Simulation summary

| formula | space group | case | theory | remark | result | experimental value |
|---|---|---|---|---|---|---|
| RuTlF₆ | R-3m | - | HISS | - | net magnetic moment 0.4 μB per atom | - |
| Sc₅Te₃ | P6₃/mcm | - | PET-OMAD-S (machine-learned potential) | - | elastic constant C44 21.65 GPa; Poisson's ratio (Hill average) 0.340 | - |
| Cu₅Al | P3m1 | substitutional Zn impurity at the Al site (site 1 of 2), with 25% zinc | vdW-DF3-opt2 | - | density of states within about 0.4 eV of the Fermi level 0.310 states/eV per atom | - |
| PrC₃O₆H₃ | R3m | substitutional P impurity at the O site (3-fold site), substitution level 1/12 | GGA-PBEsol | - | net spin moment of the cell 3 μB; largest spin moment on one atom 1.812 μB | - |
| PtAg₅ | P4/mmm | - | rev-vdW-DF2 | - | calculated band gap 0.0 eV | - |
| CrMnAs | P4/nmm | - | PBEsol+DMFT | - | largest lasting moment of a d shell in the paramagnet 2.486 μB; largest instantaneous moment of a d shell 2.981 μB | - |
| TaAlSi | - | thin (0001)-oriented layer, roughly 11 angstroms thick | HSE | - | calculated band gap 0.0 eV | - |
| YbNi₂Si₂ | Fmmm | - | AM05 | - | density of states within about 0.4 eV of the Fermi level 0.616 states/eV per atom | - |
| Zr₃NbC₂N₂ | R-3m | neutral Zr vacancy (next to 3 C and 3 N), 32-atom supercell | r²SCAN | - | density of states within about 0.4 eV of the Fermi level 0.266 states/eV per atom | - |
| Ti₃Nb₂Al₂ | R-3m | (0001)-oriented surface, film 6.7 angstroms in thickness | r²SCAN | - | density of states within about 0.2 eV of the Fermi level 1.359 states/eV per atom | - |
| Nb₆NiCu | I4/mmm | neutral Cu vacancy, 32-atom cell, μ_i = μ_i(pure element) | MACE-MPA-0 (machine-learned potential) | - | formation energy 1.6 eV | - |
| CoPdNi | C2/m | (100)-oriented surface, film 5.3 angstroms in thickness | HSE | doubtful | work function 4.2 eV | - |
| Na₂InRhO₄ | P2/m | substitutional Cd impurity at the In site, substitution level 1/4 | r²SCAN | - | net spin moment of the cell 1 μB; largest spin moment on one atom 0.157 μB | - |
| Y₃PO₃ | P-1 | - | HSE | - | calculated widest gap near the Fermi level 2.093 eV; calculated gap between filled and empty levels 2.093 eV | - |
| hexagonal perovskite Ba₅Ta₄O₁₅ | - | substitutional Sc impurity at the Ba site (site 1 of 3), substitution level 1/5 | r²SCAN | - | calculated widest gap near the Fermi level 3.682 eV; calculated gap between filled and empty levels 0.000 eV | undoped Ba5Ta4O15 (hexagonal layered perovskite, P-3m1): optical gap 3.97 eV (powder, 298 K, UV-vis diffuse reflectance) |
| FeRh2Pt | P4/mmm | neutral Fe-on-Pt antisite, 32-atom cell | r²SCAN | - | mean outward shift of the defect site's first shell of neighbours -0.020 Å; largest shift of a host atom 0.052 Å | - |
| GeScBiTe₄ | I-4m2 | - | HSE | - | calculated band gap 0.0 eV | - |
| L21 TiCu₂Al | - | substitutional Cr impurity at the Ti site, substitution level 1/8 | r²SCAN | - | substitution energy 1.3 eV | - |
| Cd₂Zn₄S₃Se₃ | Pmm2 | neutral Cd vacancy (next to 2 S and 2 Se), 24-atom cell, μ_i = μ_i(pure element) | r2SCAN+SOC | doubtful: it includes the strain energy of another functional's geometry | formation energy 3.9 eV | - |
| ordered PbSe₀.₆Te₀.₄ | Immm | (010)-oriented surface, film 12.5 angstroms in thickness | HISS+SOC | - | calculated band gap 0.7 eV | - |
| Cu₂InAlO₄ | Imm2 | substitutional Mg impurity at the Al site, substitution level 1/4 | PET-OMat-S (machine-learned potential) | - | substitution energy 1.2 eV | - |
| BaLa2Pt | R-3m | - | PET-MAD-S 1.6 (machine-learned potential) | - | lowest optical phonon at the zone centre (negative if imaginary) 23.98 cm⁻¹ | - |
| LuAuSi | P-6m2 | substitutional Ga impurity at the Si site, substitution level 1/8 | HSE | - | substitution energy -0.3 eV | - |
| ZrMoN2 | P31m | - | GGA-PBEsol | - | elastic constant C44 165.8 GPa; Poisson's ratio (Hill average) 0.267; longitudinal speed of sound in a polycrystal 7.939 km/s; transverse speed of sound in a polycrystal 4.476 km/s; elastic Debye temperature 657.4 K | - |